Calculated properties

1. orthorhombic ZrSnS₄ (space group Pmc2₁, no. 26), 2D slab, 2 layers: r²SCAN+D3(BJ) calculated smallest direct gap 1.244 eV
2. tetragonal MgSc₂InN (space group P4/mmm, no. 123), neutral Sc_{Mg}, 30-atom cell, from the pure elements: SevenNet-0 (machine-learned potential) formation energy -1.1 eV
3. monoclinic InAl₅Sb₅As (space group Pm, no. 6): r2SCAN ΔEf -0.3 eV/atom
4. trigonal MgZn₃S₃Te (space group P3m1, no. 156), neutral Te_{S} (site 3 of 6), 48-atom cell: LDA calculated widest gap in the density of states around EF 0.358 eV, calculated occupied-unoccupied gap 0.358 eV
5. trigonal CaAg₂S₂ (space group P3̄m1, no. 164), (112̄0) surface, 6.2 Å film: LDA+SOC IP 4.8 eV
6. cubic TaO (space group Pm3̄m, no. 221), (110) surface, 6.9 Å film: AM05 calculated energy gap 0.0 eV
7. Na3Cu3P2Se4S4 (space group P1): r2SCAN ΔEf -0.6 eV/atom
8. orthorhombic Rb₂CdPb (space group Cmcm, no. 63), neutral Rbᵢ, 32-atom cell, from the pure elements: HSE06 (remark: doubtful: it includes the strain energy of another functional's geometry) formation energy 1.2 eV
9. tetragonal Ga₄NP₂As (space group P4̄m2, no. 115), Sn_{P}, 1 in 8: r2SCAN substitutional energy 2.5 eV
10. trigonal RuCd₂C₆N₆ (space group P3̄1m, no. 162), Se_{N}, 1 in 18: evGW@r²SCAN calculated occupied-unoccupied gap 2.467 eV
11. SnGe3Se3Te (space group Pm), Sb substituting for Ge (site 3 of 3), 8.33% Sb: r²SCAN+rVV10 lattice parameter a 4.748 Å, unit cell dimension b 3.942 Å, unit-cell parameter c 11.08 Å, ⟨d⟩ from the doped site to its 3 NNs 2.727 Å, ΔV/V (per-atom volumes) -0.019 %
12. orthorhombic Zr₂Fe₈Si₃Ge (space group Amm2, no. 38): r2SCAN (remark: doubtful) mean atomic volume 14 Å³/atom
13. cubic Ti₆Pt₇Al₁₆ (space group Fm3̄m, no. 225), Hf_{Ti}, 1 in 6: r2SCAN substitutional energy -0.3 eV
14. orthorhombic V₂WSi₆ (space group C222, no. 21): MACE-MPA-0 (machine-learned potential) ΔEf -0.4 eV/atom
15. tetragonal FrInO₂ (space group I4̄2d, no. 122), (110) surface, 6.7 Å film: r²SCAN+rVV10 γ_surf 0.9 J/m2
16. KBr3 (space group P-1), (001) surface, 7.0 Å film: WC IP 5.9 eV